First-principles data

Mo2RhNi intermetallic (space group No. 47), (110) surface plane, 11.0-Å-thick slab / vdW-DF-cx / work function φ: 4.80 eV
InPd4Sb3 (space group Imm2), (010) surface, 11.2 Å film / r²SCAN+SOC / computed bandgap: 0.00 eV
Nb3TiC2Ge2 (space group No. 156), vanadium-for-Ti substitution, on 1 of 4 sublattice sites / HSE / substitution energy: 0.77 eV
ordered Ta0.5Nb0.5W3 (space group No. 65), neutral W vacancy (site 1 of 3), 32-atom supercell / r²SCAN / avg. 1NN radial relaxation around the defect (+ outward, − inward): -0.046 Å / maximum atomic displacement in the host lattice: 0.066 Å
CdIn2SnO6 (space group R3), Si substituting for In (site 1 of 2), 1 in 6 / PET-MAD-S 1.6 (machine-learned potential) / substitution energy: -1.17 eV
SnSi6CGe6 (space group No. 1), neutral Ge vacancy (site 6 of 6), 28-atom supercell / HISS / density of states N(E) averaged over approximately E_F ± 0.4 eV: 0.144 states/eV per atom
CrB-type YGe (110), 15.8-Å-thick slab / r²SCAN / density of states N(E) averaged over approximately E_F ± 0.2 eV: 0.587 states/eV per atom
PtNi2 intermetallic (space group No. 141), (001) surface plane, 11.0-Å-thick slab / r²SCAN / work function φ: 5.26 eV
Cu2HgSnS2Te2 (space group No. 5), Mg-for-Cu substitution, on 1 of 8 sublattice sites / r²SCAN / substitution energy: -1.35 eV
MoPAs (010) (space group No. 36), 11.5-Å-thick slab / r²SCAN / density of states N(E) averaged over approximately E_F ± 0.2 eV: 0.288 states/eV per atom
CuAgCd4Ga2Se8 (space group Pm) / GGA-PBEsol / E_form: -0.48 eV per atom
BaAg2VS4 (space group I222), neutral V vacancy, 32-atom cell / GGA-PBEsol / avg. 1NN radial relaxation around the defect (+ outward, − inward): -0.102 Å / maximum atomic displacement in the host lattice: 0.469 Å
TaMnCo2 intermetallic (space group No. 225), (110) surface plane, 8.3-Å-thick slab / GGA-PBEsol / magnetization M: 1.16 Bohr magnetons per atom
Ba3SrNb2O9 (barium strontium niobium oxide) (space group No. 164), As-for-O substitution (6-fold site), on 1 of 18 sublattice sites / optB88-vdW (remark: doubtful) / total spin magnetic moment of the cell: 0.127 μB / largest on-site spin moment: 0.041 μB
Al2Ga4P5As (space group No. 1) / GGA-PBEsol / bulk modulus B: 83 GPa
PdAu9Ag2 (space group P4/mmm) / MVS / density of states N(E) averaged over approximately E_F ± 0.4 eV: 0.262 states/eV per atom